DFT results

HSE06 with independent particles gives SrSnTeO$_6$ (P312, No. 149) an Abbe number ν$_d$ calculated with HSE06 bands of 46.9, an electronic dielectric constant ε$_∞$ (HSE06, IPA) of 3.11 and an absorption coefficient α at λ = 193 nm from the HSE06 band structure of 21.93 per μm.

HSE06 with independent particles gives orthorhombic bismuth metasilicate (Cmc2$_1$, No. 36) an Abbe number ν$_d$ calculated with HSE06 bands of 30.3 and an electronic dielectric constant ε$_∞$ (HSE06, IPA) of 4.27.

HSE06 with independent particles gives YCr(BO3)2 (R-3) an Abbe number ν$_d$ calculated with HSE06 bands of 47.7, an electronic dielectric constant ε$_∞$ (HSE06, IPA) of 3.30 and an absorption coefficient α at λ = 193 nm from the HSE06 band structure of 9.30 per μm.

HSE06 with independent particles predicts that Ti$_2$SnO$_6$ (P-31m, No. 162) has an Abbe number ν$_d$ calculated with HSE06 bands of 23.2, an electronic dielectric constant ε$_∞$ (HSE06, IPA) of 4.79 and an absorption coefficient α at λ = 193 nm from the HSE06 band structure of 74.16 per μm.